Computed values

compound & space group & case & method & remark & result & measured \\
\hline
Ni2GeSi & Pmn21 & (100) surface, 8.5 Å film & SevenNet-l3i5 (machine-learned potential) & - & specific surface energy 1.40 J m⁻² & - \\
InGaAlAs$_3$ & - & (010) thin film, about 10 Å thick ({100} on the underlying tetragonal axes), with Sb for the outermost As & r2SCAN meta-GGA & - & electron affinity χ 4.11 eV & - \\
antifluorite Mg$_2$Sn & - & neutral tin vacancy, 24-atom cell & WC & doubtful & DOS near E$_F$ (about ±0.4 eV) 0.227 states/eV per atom & - \\
MoSeTe & P3m1 & neutral Te vacancy (site 1 of 4), 36-atom cell, from the pure elements & SevenNet-0 (machine-learned potential) & doubtful: it includes the strain energy of another functional's geometry & E$_f$ 1.71 eV & - \\
W$_3$Mo$_2$Si$_{10}$ & Fmmm & - & MACE-MPA-0 (machine-learned potential) & - & VRH shear modulus G 190.6 GPa; VRH-averaged elastic modulus E 467.2 GPa & - \\
Zn$_2$SeS & Pmn2$_1$ & - & PET-OMat-S (machine-learned potential) & - & V/N 21.9 Å³/atom & - \\
GaN & - & carbon substitutional on nitrogen, under -0.75% of biaxial strain in the (0001) plane, 1 in 18 & r2SCAN meta-GGA & - & computed largest spacing between adjacent energy levels near the Fermi level 2.375 eV; computed E$_{LUMO}$ − E$_{HOMO}$ 0.000 eV & undoped GaN (P63mc): band gap 3.5 eV (bulk) \\
Ge3Si & P3m1 & As substituting for Si, 1 in 9 & DFT (PBEsol) & - & length of lattice vector a 3.973 Å; c-axis lattice parameter 6.534 Å; mean dopant-site bond length (CN = 4) 2.508 Å; relative change in volume per atom 0.769 % & - \\
W$_3$SeS$_5$ & - & ultrathin sheet & r2SCAN meta-GGA & doubtful & electron affinity χ 4.05 eV & - \\
trirutile CoTa$_2$O$_6$ & - & (001) facet, 9.0 Å film & PET-OMat-S (machine-learned potential) & - & specific surface energy 1.76 J m⁻² & - \\
MoCr2Si6 & C222 & Ta substituting for Mo, 1 in 4 & mBJ & doubtful: the moment doesn't fit the electron count, so bands are partly filled on this k-mesh & total spin moment per cell 0.710 Bohr magnetons; maximum spin magnetic moment on a single atom 0.137 Bohr magnetons & - \\
SnSi3C2Ge2 & P3m1 & neutral Ge vacancy (3-fold site), 32-atom cell & DFT (PBE) & - & mean radial shift ⟨Δr⟩ of the defect's first neighbours (negative if inward) -0.576 Å; greatest distance moved by any host atom 0.585 Å & - \\
Ta$_2$VC$_3$ & Immm & - & DFT (PBEsol) & - & length of lattice vector a 3.081 Å; b 4.364 Å; c-axis lattice parameter 9.227 Å; ρ$_{calc}$ 12.02 g/cm³; average nearest-neighbour interatomic distance 2.156 Å; minimum atomic pair distance r$_{min}$ 2.144 Å & - \\
Na$_2$TaNbO$_6$ & C2 & - & HSEsol & - & computed band-gap energy 5.36 eV & - \\
TiVSiGe & Pm & zinc substitutional on germanium, under -0.8% of biaxial strain in the (010) plane (on the ordered crystal's own axes), 1 in 6 & DFT (PBEsol) & - & ΔE$_{sub}$ 0.35 eV & - \\
InGa3AlP5 & R3m & (11-20) surface, 3.9 Å film & r2SCAN meta-GGA & - & computed smallest direct gap 2.432 eV & - \\